| Formula | Space group | Method | Harmonic mean of the directional hole effective masses [m₀] | Fr₂MgS₂–Fr₂MgSe₂ mixing energy (Ibam endmembers as reference) [meV atom⁻¹] |
|---|---|---|---|---|
| Fr₂MgSeS | Ima2 | MS-PBEl | 1.550 | 2.888 |